* trigonal Hg2ZnS3 (P3m1, #156), p-type conduction: HSE06 + spin-orbit coupling Seebeck coefficient at 900 K (doping 1e+18 per cm³) 618 μV/K, Seebeck coefficient at 900 K (doping 1e+19 per cm³) 485 μV/K, Seebeck coefficient at 900 K (doping 1e+20 per cm³) 290 μV/K, Seebeck coefficient at 900 K (doping 1e+21 per cm³) 116 μV/K
* Ba2HfTe2S2 (I4/mmm), electrons: r2SCAN + spin-orbit coupling (remark: The undoped crystal's own electrons and holes change the coefficient by 10 μV/K or more up to 10¹⁹ per cm³ at 600 K and up to 10¹⁹ at 900 K, and the second set's often at heavier doping and lower temperature too. Those values hang on the gap, and on giving electrons and holes the same relaxation time. r2SCAN usually makes a gap too narrow. HSE06 gives these bands a gap of 0.56 eV) Seebeck coefficient at 900 K (doping 1e+18 per cm³) -87 μV/K, Seebeck coefficient at 900 K (doping 1e+19 per cm³) -153 μV/K, Seebeck coefficient at 900 K (doping 1e+20 per cm³) -145 μV/K